DFT results

HSE06 predicts that Ru8SiGe7 in R3 has an energy of mixing from RuSi and RuGe in the P213 structure of 5.601 meV/atom.